2H-WSe2:Re (P63/mmc, 12.5% W-site substitution, [Re] = 2.0×10²¹ cm⁻³), layered bulk, q = 0 dopants in a periodic supercell, cell fixed at the host r2SCAN+rVV10 lattice, dopant site mm2, spin-orbit coupling not included; HSE06 on r2SCAN+rVV10 geometries (remark: not checked against measurements; another form is close in energy, and other methods may prefer it; its carriers are neither clearly free nor bound; the conduction band edge is ill-defined); shift on doping of the lowest level into which the conduction band edge splits (minority spin): -0.552 eV; spectral weight of the lowest level into which the conduction band edge splits (minority spin): 37 %; shift on doping of the second-lowest level into which the conduction band edge splits (minority spin): 0.018 eV; spectral weight of the second-lowest level into which the conduction band edge splits (minority spin): 17 %; shift on doping of the third-lowest level into which the conduction band edge splits (minority spin): 0.312 eV; spectral weight of the third-lowest level into which the conduction band edge splits (minority spin): 38 %
2H-WS2:F (P63/mmc, [F] = 3.7×10²⁰ cm⁻³, 1% of S sites), no SOC, bulk layered, periodic neutral dopants at the undoped r2SCAN+rVV10 lattice constants, m site; LAK on r2SCAN+rVV10 geometries (remark: not checked against measurements; another form is close in energy, and other methods may prefer it); shift on doping of the lowest level into which the conduction band edge splits (minority spin): -0.033 eV; spectral weight of the lowest level into which the conduction band edge splits (minority spin): 57 %; shift on doping of the second-lowest level into which the conduction band edge splits (minority spin): 0.027 eV; spectral weight of the second-lowest level into which the conduction band edge splits (minority spin): 38 %
HfS2(P-3m1):Nb_Hf 2.08%, 3.1×10²⁰ cm⁻³, bulk layered crystal, periodic array of neutral dopants, at the undoped r2SCAN+rVV10 lattice, site symmetry 2/m, no spin-orbit coupling; LAK on r2SCAN+rVV10 geometries (remark: not checked against measurements; another form is close in energy, and other methods may prefer it); shift on doping of the lowest level into which the conduction band edge splits (minority spin): -0.117 eV; spectral weight of the lowest level into which the conduction band edge splits (minority spin): 34 %; shift on doping of the second-lowest level into which the conduction band edge splits (minority spin): -0.008 eV; spectral weight of the second-lowest level into which the conduction band edge splits (minority spin): 33 %; shift on doping of the third-lowest level into which the conduction band edge splits (minority spin): 0.049 eV; spectral weight of the third-lowest level into which the conduction band edge splits (minority spin): 28 %
4H-SiC (P63mc) doped with 7.6×10²⁰ cm⁻³ Pb (1.56% of the Si sublattice), neutral dopants periodically arranged on hexagonal sites (4 C neighbors, symmetry 3m), undoped lattice constants from r2SCAN, SOC omitted; TASK on r2SCAN geometries (remark: not checked against measurements; another form is close in energy, and other methods may prefer it); shift on doping of the lowest level into which the conduction band edge splits: -0.011 eV; spectral weight of the lowest level into which the conduction band edge splits: 31 %; shift on doping of the second-lowest level into which the conduction band edge splits: 0.033 eV; spectral weight of the second-lowest level into which the conduction band edge splits: 63 %
MgZnO2 (Pmc21) with Ge on 3.12% of the Zn sites (6.6×10²⁰ cm⁻³), ordered alloy, periodic array of neutral dopants, at the undoped r2SCAN lattice, site symmetry m, no spin-orbit coupling; LAK on r2SCAN geometries (remark: not checked against measurements; another form is close in energy, and other methods may prefer it; the conduction band edge is ill-defined); shift on doping of the lowest level into which the conduction band edge splits: -1.278 eV; spectral weight of the lowest level into which the conduction band edge splits: 18 %; shift on doping of the second-lowest level into which the conduction band edge splits: 0.223 eV; spectral weight of the second-lowest level into which the conduction band edge splits: 80 %
heavily doped InGaZnO4 (R3m) in which 1.4×10²¹ phosphorus atoms per cm³ replace 11.1% of the indium atoms, Ga/Zn layer-ordered crystal, periodic neutral dopants on Cs sites, pristine r2SCAN cell, no SOC; LAK on r2SCAN geometries (remark: not checked against measurements; another form is close in energy, and other methods may prefer it; the conduction band edge is ill-defined); shift on doping of the lowest level into which the conduction band edge splits: -1.061 eV; spectral weight of the lowest level into which the conduction band edge splits: 32 %; shift on doping of the second-lowest level into which the conduction band edge splits: 0.375 eV; spectral weight of the second-lowest level into which the conduction band edge splits: 65 %
oxygen-doped AlAs (F-43m) with a dopant concentration of 6.8×10²⁰ atoms/cm³ (3.12% of the arsenic replaced), periodic dopant array, charge state q = 0, cell fixed to the undoped r2SCAN lattice, local symmetry 3m, no SOC; LAK on r2SCAN geometries (remark: not checked against measurements); shift on doping of the lowest level into which the conduction band edge splits (minority spin): -0.481 eV; spectral weight of the lowest level into which the conduction band edge splits (minority spin): 8 %; shift on doping of the second-lowest level into which the conduction band edge splits (minority spin): 0.020 eV; spectral weight of the second-lowest level into which the conduction band edge splits (minority spin): 65 %; shift on doping of the third-lowest level into which the conduction band edge splits (minority spin): 0.206 eV; spectral weight of the third-lowest level into which the conduction band edge splits (minority spin): 24 %
4H-SiC (P63mc) doped with 7.6×10²⁰ cm⁻³ Tl (1.56% of the Si sublattice), neutral dopants periodically arranged on hexagonal sites (4 C neighbors, symmetry 3m), undoped lattice constants from r2SCAN, SOC omitted; TASK on r2SCAN geometries (remark: not checked against measurements; another form is close in energy, and other methods may prefer it; its carriers are neither clearly free nor bound); shift on doping of the lowest level into which the conduction band edge splits (minority spin): 0.020 eV; spectral weight of the lowest level into which the conduction band edge splits (minority spin): 30 %; shift on doping of the second-lowest level into which the conduction band edge splits (minority spin): 0.071 eV; spectral weight of the second-lowest level into which the conduction band edge splits (minority spin): 61 %
cubic In2O3 (space group Ia-3) in which Mo replaces 3.12% of the In atoms (9.5×10²⁰ cm⁻³), r2SCAN cell dimensions of the dopant-free crystal, periodic neutral dopants on 6-coordinate sites with O ligands, local point group -3, spin-orbit effects excluded; LAK on r2SCAN geometries (remark: not checked against measurements; another form is close in energy, and other methods may prefer it; dopant states pin the Fermi level, so the carrier count is an estimate); shift on doping of the lowest level into which the conduction band edge splits (majority spin): 0.023 eV; spectral weight of the lowest level into which the conduction band edge splits (majority spin): 81 %; shift on doping of the second-lowest level into which the conduction band edge splits (majority spin): 0.299 eV; spectral weight of the second-lowest level into which the conduction band edge splits (majority spin): 17 %
3C-SiC (F-43m) with Be on 3.12% of the C sites (1.5×10²¹ cm⁻³), periodic array of neutral dopants, at the undoped r2SCAN lattice, site symmetry -42m, no spin-orbit coupling; HSE06 on r2SCAN geometries (remark: not checked against measurements; another form is close in energy, and other methods may prefer it); shift on doping of the lowest level into which the conduction band edge splits (minority spin): 0.076 eV; spectral weight of the lowest level into which the conduction band edge splits (minority spin): 33 %; shift on doping of the second-lowest level into which the conduction band edge splits (minority spin): 0.148 eV; spectral weight of the second-lowest level into which the conduction band edge splits (minority spin): 63 %
heavily phosphorus-doped β-Ga2O3 (C2/m) with dopants occupying 8.33% of the gallium sites (3.2×10²¹ atoms/cm³), periodic supercell, dopant charge state q = 0, site next to 4 O, undoped r2SCAN cell parameters, site point group m, SOC not included; LAK on r2SCAN geometries (remark: not checked against measurements; another form is close in energy, and other methods may prefer it; the conduction band edge is ill-defined); shift on doping of the lowest level into which the conduction band edge splits: -1.830 eV; spectral weight of the lowest level into which the conduction band edge splits: 22 %; shift on doping of the second-lowest level into which the conduction band edge splits: 0.461 eV; spectral weight of the second-lowest level into which the conduction band edge splits: 72 %
MgZnO2 in space group Pmc2₁ doped to 1.3×10²¹ cm⁻³ with Ta on the Zn sublattice (6.25% of sites), ordered-alloy crystal, periodically repeated neutral dopant, fixed undoped r2SCAN cell, mirror-only (m) site, no spin–orbit coupling; r2SCAN (remark: not checked against measurements; another form is close in energy, and other methods may prefer it; its carriers are neither clearly free nor bound; the conduction band edge is ill-defined); shift on doping of the lowest level into which the conduction band edge splits: -0.620 eV; spectral weight of the lowest level into which the conduction band edge splits: 57 %; shift on doping of the second-lowest level into which the conduction band edge splits: 0.755 eV; spectral weight of the second-lowest level into which the conduction band edge splits: 37 %
nitrogen-doped InAs (F-43m) with a dopant concentration of 2.8×10²⁰ atoms/cm³ (1.56% of the arsenic replaced), ordered neutral dopants, r2SCAN+rVV10 lattice parameters of the pristine host, spin-orbit coupling neglected; r2SCAN (remark: not checked against measurements; the doped cell's gap is inverted; the doped cell is a semimetal); shift on doping of the lowest level into which the conduction band edge splits: -0.183 eV; spectral weight of the lowest level into which the conduction band edge splits: 86 %; shift on doping of the second-lowest level into which the conduction band edge splits: 0.782 eV; spectral weight of the second-lowest level into which the conduction band edge splits: 11 %
AlN (P63mc) with Sb on 2.78% of the N sites (1.3×10²¹ cm⁻³), periodic array of neutral dopants, at the undoped r2SCAN lattice, no spin-orbit coupling; LAK on r2SCAN geometries (remark: not checked against measurements); shift on doping of the lowest level into which the conduction band edge splits: -0.129 eV; spectral weight of the lowest level into which the conduction band edge splits: 82 %; shift on doping of the second-lowest level into which the conduction band edge splits: 1.276 eV; spectral weight of the second-lowest level into which the conduction band edge splits: 8 %
MgZnO2 in space group Pmc2₁ doped to 2.6×10²¹ cm⁻³ with Hf on the Zn sublattice (12.5% of sites), atomically ordered alloy, neutral dopants on a regular lattice, r2SCAN cell of the dopant-free crystal, SOC off; HSE06 on r2SCAN geometries (remark: not checked against measurements; the host is distorted throughout the cell; the conduction band edge is ill-defined); shift on doping of the lowest level into which the conduction band edge splits: -1.431 eV; spectral weight of the lowest level into which the conduction band edge splits: 50 %; shift on doping of the second-lowest level into which the conduction band edge splits: 1.349 eV; spectral weight of the second-lowest level into which the conduction band edge splits: 41 %
cubic BN (F-43m) with O on 6.25% of the N sites (5.3×10²¹ cm⁻³), periodic array of neutral dopants, at the undoped r2SCAN lattice, no spin-orbit coupling; TASK on r2SCAN geometries (remark: not checked against measurements); shift on doping of the lowest level into which the conduction band edge splits: -1.133 eV; spectral weight of the lowest level into which the conduction band edge splits: 32 %; shift on doping of the second-lowest level into which the conduction band edge splits: 0.207 eV; spectral weight of the second-lowest level into which the conduction band edge splits: 66 %